DFT results

At the SevenNet-l3i5 (machine-learned potential) level, Li2S2SeSi in Cc, monoclinic shows a polycrystalline shear wave velocity of 2.362 km/s and a Debye temperature Θ_D from the average sound velocity of 282.6 K.

At the DFT-PBEsol level, CaCoSn in P4/nmm, tetragonal shows a polycrystalline shear wave velocity of 2.297 km/s and a Debye temperature Θ_D from the average sound velocity of 273.9 K.